Simulation summary

| crystal | case | functional | r(N–nearest Zr) [Å] |
|---|---|---|---|
| Si-terminated ZrSi2(021) with one Zr atom 4.6 Å below the surface replaced by N | axes labelled so that c < a < b, relaxed N sits off its lattice site | rev-vdW-DF2 | 2.29 |